Computed values

Q: What does ωB97X-D3(BJ) give for gaseous InH3(SMe2) (name: (dimethyl sulfide)trihydridoindium)?
A: The shortest distance from the central indium atom to a ligand hydrogen atom is 1.731 Å, the longest In(center)–H(ligand) distance is 1.742 Å, the r(In-S) is 2.669 Å, the smallest H–In–H bond angle is 118 °, the θ_max(H–In–H) is 120 ° and the smallest H–In–S bond angle is 92 °.

Task: estimate the ωB97X-D3(BJ) result for gaseous InH2(OEt) (name: ethoxodihydridoindium).
Answer: shortest distance from the central indium atom to a ligand hydrogen atom 1.700 Å, longest In(center)–H(ligand) distance 1.710 Å, r(In-O) 1.986 Å, H-In-H bond angle 134 °, smallest H–In–O bond angle 113 ° and widest H–In–O angle 114 °